First-principles data

At the r²SCAN+U, at the ground state's structure level, Lu2O4Sr [Pnma] (site: Sr) shows a Ce(III) 5d level depth below EC (est.) of 0.82 eV.
According to r²SCAN+U (on a learned potential's structures, which DFT didn't relax again where its forces were small, with any size correction from that potential's own relaxations), AlO3Ti [Cc] (ion: O, by: vacancy, directions: 1) (remark: here with no correction for the supercell's size) has a migration energy for vacancy-mediated O diffusion along the most favorable pathway of 0.75 eV.
At the r²SCAN+rVV10 level, Cs2MgTe2 [P4_2/mcm] shows a compression modulus of 16 GPa.
At the r2SCAN level, CoFe3Sc4 [P4/nmm] shows a maximum atomic magnetic moment μ_max of 2.74 μB, a magnetisation μ0M of 0.46 T, an absolute value of the spin polarization at EF of 26 % and an energy change from FM to the most stable non-FM ordering of 22 meV per magnetic atom.
According to r2SCAN, an isolated Cu impurity in C6N22Si6Zr21 [P-3m1] has a dilute heat of solution of Cu of 2.11 eV, a solution enthalpy ΔH_sol of Cu at the solid solubility limit of 2.31 eV and a lattice volume change per dissolved copper atom of -1.5 Å³.
At the r2SCAN level, Ge7La14Na2Te8 [R-3m] shows an elongation of the crystal's equilibrium form of 1 and an area fraction of the dominant facet family in the Wulff shape of 85 %.
According to the study of a defect (r²SCAN, against HSE06's band edges), fluorine at an interstitial site (F_i) in BeGeN2 [Pna2_1] has a defect formation energy for a midgap Fermi level, minimized over the allowed atomic chemical potentials of 5.75 eV and a F_i formation energy (EF at midgap, elemental F reference) of 1.26 eV.
According to r2SCAN, a (10-10) slab of Al6NiPt3 [P3m1] (no spin) has a surface energy γ of 1.67 J/m2.
According to r2SCAN, Sc2Si4Ti3 [Pnma] has a density of 3.88 g/cm^3, an E_hull (compound itself excluded from the hull) of 8 meV/atom, a cohesive energy Ec of 5.39 eV per atom and a density of states at the Fermi energy of 0.75 per eV per atom.
At the r2SCAN level, Si4W3 [I4/mmm] shows a density of 11.46 g/cm^3, an E_hull (compound itself excluded from the hull) of -3 meV/atom, a cohesive energy Ec of 6.35 eV per atom and a density of states at the Fermi energy of 0.15 per eV per atom.
At the r2SCAN level, Ge7O16Pb [P1] shows a cell volume per atom of 15.3 Å³/atom.
At the r2SCAN level, a (210) slab of B2W [Pmmn] shows a work function φ of 4.08 eV.
At the r²SCAN+U level, Li2FeO2 [P42/nmc] shows an elastic shear modulus of 39 GPa and a Young modulus of 102 GPa.
At the PBEsol level, CaSiSr [Pnma] shows an elastic shear modulus of 24 GPa and a Young modulus of 59 GPa.
At the r2SCAN level, Ga3GeSr2 [Fmmm] shows an elastic shear modulus of 44 GPa and a Young modulus of 103 GPa.
At the r2SCAN level, Ca2CoFeO5 [Ima2] shows a density of 4.15 g/cm^3, an E_hull (compound itself excluded from the hull) of 49 meV/atom and a cohesive energy Ec of 5.36 eV per atom.
At the r2SCAN level, Ni5AlGe3 [P63/mcm] shows a formation energy from the elements of -0.19 eV per atom.
According to HSE06, GaGe2Lu3Mg2O12 [P1] has a calculated smallest direct band-gap energy Eg,dir of 5.70 eV.
At the RPBE level, the (110) surface of Ni2GeSi [Pmc21] (slab: large) shows a ΔE_H (RPBE) of -0.38 eV, a ΔE_S (RPBE) of -0.78 eV and a ΔE_H* − ΔE_S* (RPBE) of 0.40 eV.
At the r2SCAN level, PrGeBO5 [P31] shows a density of 5.28 g/cm^3 and an E_hull (compound itself excluded from the hull) of -5 meV/atom.
At the r2SCAN level, MgPtZn2 [I4/mmm] shows a magnetization M of 0.00 μB/atom.
At the r2SCAN level, a (001) slab of Al19Cu6S32 [P-42m] shows a surface energy γ of 0.47 J/m2.
At the r2SCAN level, Al4C9Nb2Si2Ti2 [P-3m1] shows a magnetization M of 0.00 μB/atom.
According to r2SCAN, a (100) slab of BiCl2O2Y [Pmm2] has a surface energy γ of 0.71 J/m2.
According to r2SCAN, LiMo16O56TcZn6 [P1] has an elastic shear modulus of 14 GPa and a Young modulus of 32 GPa.
According to r²SCAN+U, BaK2O16P4V2 [C2/m] has an energy to create one oxygen vacancy on a crystal facet of 4.53 eV.
At the r²SCAN+rVV10 level, 1T-PtSe2 shows a magnetization M of 0.00 μB/atom.
According to r2SCAN, AlCsO4Ti [Pna2_1] has a density of 3.52 g/cm^3, an E_hull (compound itself excluded from the hull) of -26 meV/atom and a cohesive energy Ec of 5.98 eV per atom.
According to r2SCAN, CaLiN [Pnma] has a magnetization M of 0.00 μB/atom.
According to r2SCAN, a (021) slab of AlMoTaW [Pmmm] has a work function φ of 4.48 eV.
According to r2SCAN, AuKTe [P6_3/mmc] has an elastic shear modulus of 16 GPa and a Young modulus of 42 GPa.
According to r2SCAN, CoNi4Sb4Te [Cmcm] has a cell volume per atom of 17.3 Å³/atom.